First-principles data

At the r2SCAN+rVV10 level, the band of the symmetric C-H stretch of CH2 bonded to C and N (mixed with the symmetric C-H stretch of CH3 bonded to C; 2 modes per cell) at the reacting site after the step O-SiMe3* + SiH2(NEt2)2 → O-SiH2(NEt2)* + SiMe3(NEt2) (earlier: SiMe3(NMe2) binds at O-H and loses NMe2 as HNMe2) on α-cristobalite SiO2(101) with a single-silanol density of 4.9 nm⁻² (1.6 nm² per periodic cell) (remark: the product may have lower forms) shows an avg. bond length (stretching bonds) of 1.097 angstrom, a Cartesian spring constant between the bonded atoms along the internuclear axis of 28.6 eV/Å² and a fraction of the band's vibrational character from the assigned motion of 73 %.

At the rev-vdW-DF2 level, the band of the symmetric Mo-C stretch of C bonded to Mo and O (mixed with the skeletal bend at C bonded to Mo and O; one mode per cell) at the reacting site after the step Mo(CO)6 → Mo(CO)5* + CO* on bare Cu(111) (0.9 nm² cell) (remark: the product may have lower forms) shows an avg. bond length (stretching bonds) of 2.019 angstrom.

According to rev-vdW-DF2, the band of the antisymmetric C-H stretch of CH3 bonded to C (6 modes per cell) at the reacting site after the step N-H* + Hf(NEtMe)4 → N-Hf(NEtMe)3* + HNEtMe on (2×1)-reconstructed Si(100) surface with each dimer capped by one NH2 and one H and all NH2 on the same side of the row (1.2 nm² per periodic cell) (remark: the product may have lower forms) has an avg. bond length (stretching bonds) of 1.103 angstrom.

According to r2SCAN+rVV10, the band of the C-H stretch of CH3 bonded to Al and Mo (the lower in wavenumber of 2 such; one mode per cell) at the reacting site after the step AlMe3 → AlMe2* + Me* on bare Mo(110) surface (1.1 nm² per periodic cell) (remark: the product may have lower forms) has an avg. bond length (stretching bonds) of 1.120 angstrom and a Cartesian spring constant between the bonded atoms along the internuclear axis of 23.5 eV/Å².

At the GGA-PBEsol level, the band of the N-H stretch of weakly hydrogen-bonded NH bonded to two Si (one mode per cell) at the reacting site after the step O-H* + HfCl4 → O-HfCl3* + HCl on β-Si3N4(0001) with OH and NH coverages of 6.0 and 6.0 nm⁻² (1.5 nm² per periodic cell) (remark: the product may have lower forms) shows an avg. bond length (stretching bonds) of 1.028 angstrom.

According to r2SCAN+rVV10, the band of the Al-O stretch of OH bonded to two Al (mixed with the symmetric Mo-F stretch of F bonded to Mo; 3 modes per cell) at the reacting site after the step O-H* + MoF6 → O-MoF5* + HF on surface-hydroxylated α-Al2O3(0001) with bridge-bonded OH at an areal density of 15.3 nm⁻² (1.4 nm² per periodic cell) (remark: the product may have lower forms) has an avg. bond length (stretching bonds) of 1.801 angstrom and a Cartesian spring constant between the bonded atoms along the internuclear axis of 12.0 eV/Å².

At the GGA-PBEsol level, the band of the symmetric C-H stretch of CH3 bonded to N (3 modes per cell) at the reacting site after the step Ta(NMe2)5 → Ta(NMe2)4* + NMe2* on bare Ru(0001) surface (1.0 nm² per periodic cell) (remark: another conformer than in r2SCAN+rVV10; the product may have lower forms) shows an avg. bond length (stretching bonds) of 1.114 angstrom.

At the rev-vdW-DF2 level, the band of the O-H stretch of hydrogen-bonded OH bonded to two Hf (the highest in wavenumber of 3 such; one mode per cell) at the reacting site after the step O-H* + TaCl5 → O-TaCl4* + HCl on hydroxylated m-HfO2(-111) with 2.3 terminal and 2.3 bridging OH groups per nm² (1.3 nm² per periodic cell) (remark: the product may have lower forms) shows an avg. bond length (stretching bonds) of 0.991 angstrom.

According to r2SCAN+rVV10, the band of the C-C stretch of CH bonded to two C and Ru (mixed with the bend of CH bonded to two C and Ru; the 2nd highest in wavenumber of 4 such; 5 modes per cell) at the reacting site after the step Ru(EtCp)2 → C14H17Ru* + H* (Ru(EtCp)2 dissociates at a C-H bond of an ethyl's CH3) on Ir(111) covered by a quarter monolayer of fcc-hollow O in a (2×2) structure (1.0 nm² per periodic cell) (remark: the product may have lower forms) has an avg. bond length (stretching bonds) of 1.430 angstrom, a Cartesian spring constant between the bonded atoms along the internuclear axis of 27.4 eV/Å² and a fraction of the band's vibrational character from the assigned motion of 59 %.

At the rev-vdW-DF2 level, the band of the Hf-N stretch of N bonded to two C and Hf (one mode per cell) at the reacting site after the step Hf(NEtMe)4 → Hf(NEtMe)3* + NEtMe* on clean Ge(100)-p(2×2) with buckled dimers (1.3 nm² per periodic cell) (remark: the product may have lower forms) shows an avg. bond length (stretching bonds) of 2.035 angstrom.

According to r2SCAN+rVV10, the band of the N-H stretch of hydrogen-bonded NH2 bonded to Al (one mode per cell) at the reacting site before the step N-H* + N-Hf(NH2)3* → (N)2Hf(NH2)2* + NH3 (earlier: HfCl4 binds at N-H and loses Cl as HCl, then NH3 replaces the grafted group's Cl with NH2, releasing HCl (three times)) on AlN(10-10) passivated with one NH2 group on every outermost Al and one H atom on every outermost N (0.9 nm² per periodic cell) has an avg. bond length (stretching bonds) of 1.020 angstrom, a Cartesian spring constant between the bonded atoms along the internuclear axis of 38.3 eV/Å² and a H···N H-bond distance of 2.16 angstrom.

At the rev-vdW-DF2 level, the band of the Ga-O stretch of O bonded to three Ga and Zn (mixed with the Zn-O stretch of O bonded to three Ga and Zn; one mode per cell) at the reacting site before the step O-GaMe2* + H2O → O-GaMe(OH)* + CH4 (earlier: GaMe3 binds at O-H and loses Me as CH4) on amorphous InGaZnO4 surface model (OH coverage = 6.9 nm⁻²) (1.2 nm² per periodic cell) (remark: one small patch, and a learned potential made the glass) shows an avg. bond length (stretching bonds) of 1.956 angstrom.